Computed values

Q: What does DFT-PBEsol give for PdSi4 (Ccce)?
A: The calculated density is 4.834 g cm⁻³, the nearest-neighbor distance averaged over all atoms is 2.442 Å, the lattice parameter along the a axis is 5.601 Å, the unit-cell parameter b is 9.587 Å, the length of lattice vector c is 5.598 Å and the ⟨dNN⟩ (Si site, 2-fold coordination) is 2.451 Å.